BaAuBe (P63/mmc) | r2SCAN+rVV10 | V/N: 24.9 A^3/atom
GeO2:Al (N_Al = 10^15 cm⁻³, T_growth = 1050 °C, anion share = 1) | Our DFT code (r2SCAN) | EF (T = 300 K): 0.275 eV | log10 of the solubility limit in cm⁻³: 20.54 | dopant chemical potential relative to saturation: -2.42 eV
WS2–WSe2 mixed crystal with 50% WSe2 and Nb impurities at a density of 10^19.8 cm⁻³ (growth conditions: 600 °C, anion share 0.7) | VASP (PBEsol with hybrid band edges) (remark: in holes, at the solubility limit) | log10 of the doping limit in cm⁻³: 19.66
Li2Ta3WO12 (Cmm2) | r²SCAN (remark: the magnetic order is undecided) | net magnetization: 0.00 μ_B/atom
orthorhombic BaSiO3 | r2SCAN+rVV10 | formation energy per atom: -3.27 eV per atom [expt.: formation enthalpy -1623.6 kJ/mol (298 K)]
Cd2(SO3)(SO4) (Pm) | r²SCAN | net magnetization: 0.00 μ_B/atom
ThNi (P21/m) | GGA-PBE | ρ: 11.17 g/cm³ | decomposition energy (negative if stable): -27 meV per atom | cohesive energy Ec: 5.96 eV per atom | electronic DOS g(EF): 0.94 per eV per atom
Ba6PdPt2Te (C2/m) | r2SCAN+rVV10 | ρ: 5.52 g/cm³ | cohesive energy Ec: 4.08 eV per atom